TS for the homogeneous vapor-phase exchange of ligands that converts TiBr₄ and Si₂H₆ into TiHBr₃ and SiH₃SiH₂Br, along the singlet reaction coordinate; ωB97X-D3(BJ); d(Si–Br) of the forming bond 2.50 Å; Mayer bond index for the forming Si-Br bond 0.61
reaction of MoO₂Br₂ with Si₂H₆ to form MoO₂(SiH₃)Br and SiH₃Br in the gas phase; ωB97X-D3(BJ); interatomic distance R(Si-Br) of the newly created bond in the second product 2.21 Å; Mayer bond order of the second product's new silicon–bromine bond 1.13; Hirshfeld charge on Si in the second product 0.31 e